Computed values

cubic zirconium oxysulfide / DFT-r2SCAN / density 4.94 g/cm³ / energy above competing phases -31 meV/atom / cohesive energy 6.63 eV/atom [experimental value: density = 4.87 g/cm³ (cubic)]
GeAsTe4I3 [P3m1, trigonal] / r²SCAN+D4 / density 5.59 g/cm³ / energy above competing phases 40 meV/atom
Ag2IrNbS4 [R3m, rhombohedral] / DFT-r2SCAN / density 6.70 g/cm³ / energy above competing phases 31 meV/atom / cohesive energy 4.54 eV/atom
Nb2IrPtSn2 [R3m, rhombohedral] / DFT (LDA) / density 11.53 g/cm³ / states at Fermi level 1.34 per eV per atom
Sr3Si2As4 [C2/c, monoclinic] / r²SCAN+rVV10 / density 4.27 g/cm³ / energy above competing phases -55 meV/atom / cohesive energy 4.09 eV/atom
BaGaH [R-3m, rhombohedral] / DFT-r2SCAN / density 4.70 g/cm³ / energy above competing phases 35 meV/atom / cohesive energy 2.98 eV/atom / states at Fermi level 0.27 per eV per atom
ScNbGaC [P-6m2, hexagonal] / DFT-r2SCAN / density 5.90 g/cm³ / energy above competing phases 39 meV/atom / cohesive energy 5.90 eV/atom / states at Fermi level 0.32 per eV per atom
Ac3GaN [Pnma, orthorhombic] / DFT-r2SCAN / density 8.63 g/cm³ / cohesive energy 4.42 eV/atom / states at Fermi level 0.728 per eV per atom
Cs2Ba2CeO5 [C2, monoclinic] / DFT-r2SCAN / density 5.65 g/cm³ / cohesive energy 4.94 eV/atom
CuZn4P3 [Cm, monoclinic] / DFT-r2SCAN / density 5.13 g/cm³ / energy above competing phases 61 meV/atom / cohesive energy 2.68 eV/atom
K2NaSi3B2O10Cl [P1] / DFT-r2SCAN / density 2.60 g/cm³ / cohesive energy 5.79 eV/atom
Yb2GaSi2 [P4/mbm, tetragonal] / DFT-r2SCAN / density 7.85 g/cm³ / energy above competing phases 45 meV/atom / cohesive energy 3.87 eV/atom / states at Fermi level 0.85 per eV per atom
AcScSe2 [R3m] / DFT-r2SCAN / density 6.87 g/cm³ / cohesive energy 5.06 eV/atom / states at Fermi level 0.409 per eV per atom
Zr4RuOsSi4 [Cm, monoclinic] / DFT-r2SCAN / density 7.51 g/cm³ / energy above competing phases 21 meV/atom / cohesive energy 6.51 eV/atom / states at Fermi level 0.37 per eV per atom
Li6Pt7Al16 [R-3m] / DFT-r2SCAN / density 7.50 g/cm³ / energy above competing phases 67 meV/atom / cohesive energy 4.46 eV/atom / states at Fermi level 0.18 per eV per atom
PdCu2H2 [P-3m1, trigonal] / DFT-r2SCAN / density 8.90 g/cm³ / energy above competing phases 150 meV/atom / cohesive energy 3.23 eV/atom / states at Fermi level 0.21 per eV per atom